| crystal | symmetry | system | functional | remark | result |
|---|---|---|---|---|---|
| diamond cubic Si | - | (Zn_Si–Feᵢ) defect complex, q = 0, S = 2, approx. Cs point group | PBEsol on HSE06 geometries | - | net spin magnetization summed over all Fe sites 2.44 electrons; net spin magnetization summed over all Si sites 1.44 electrons; net spin magnetization summed over all Zn sites 0.12 electrons |
| wurtzite GaN | P63mc | Fe on Ga's site next to a vacancy of Ga, charge -2, spin 3, about C1 symmetry | DD-PBE0 on HSE06 geometries | - | net spin magnetization summed over all Fe sites 4.01 electrons; net spin magnetization summed over all Ga sites 0.11 electrons; net spin magnetization summed over all N sites 1.88 electrons |
| monoclinic GaInO₄Zn | P2/m, monoclinic | Fe_Ga, Ga/Zn order: rows, defect charge: 0, electron spin S: 5/2, approx. point group: Cs | r2SCAN on HSE06 geometries | - | net spin magnetization summed over all Fe sites 4.13 electrons; net spin magnetization summed over all Ga sites 0.02 electrons; net spin magnetization summed over all In sites 0.01 electrons; net spin magnetization summed over all O sites 0.81 electrons; net spin magnetization summed over all Zn sites 0.04 electrons |
| bixbyite In2O3 | Ia-3 | Fe on In's site, charge 0, spin 5/2, on the In site with 6 O at a mean 2.19 Å, about C2 symmetry | DD-PBE0 on HSE06 geometries | - | net spin magnetization summed over all Fe sites 4.30 electrons; net spin magnetization summed over all In sites 0.03 electrons; net spin magnetization summed over all O sites 0.68 electrons |
| low quartz (O₂Si) | - | Fe_Si, charge state 0, total spin 2, approximate point group C2 | HSE | - | net spin magnetization summed over all Fe sites 3.46 electrons; net spin magnetization summed over all O sites 0.49 electrons; net spin magnetization summed over all Si sites 0.05 electrons |
| anatase (O₂Ti) | - | Fe_Ti, q = +2, S = 2, approx. Cs point group | HSE | a lower, rearranged state exists | net spin magnetization summed over all Fe sites 2.71 electrons; net spin magnetization summed over all O sites 1.30 electrons; net spin magnetization summed over all Ti sites -0.01 electrons |
| monoclinic HfO₄Zr | Pc, monoclinic | Fe_Hf, polar orthorhombic phase, Hf and Zr in alternate (001) planes, charge 0, spin 3, about C1 symmetry | PBEsol on HSE06 geometries | a lower, rearranged state exists; not a gapped ground state in this method | net spin magnetization summed over all Fe sites 4.05 electrons; net spin magnetization summed over all Hf sites 0.01 electrons; net spin magnetization summed over all O sites 1.91 electrons; net spin magnetization summed over all Zr sites 0.03 electrons |
| beta-Ga2O3 | C2/m | Fe on Ga's site next to interstitial H, charge +1, spin 5/2, on the Ga site with 6 O at a mean 2.00 Å, about Cs symmetry | DD-PBE0 on HSE06 geometries | - | net spin magnetization summed over all Fe sites 4.31 electrons; net spin magnetization summed over all Ga sites 0.03 electrons; net spin magnetization summed over all H sites 0.00 electrons; net spin magnetization summed over all O sites 0.66 electrons |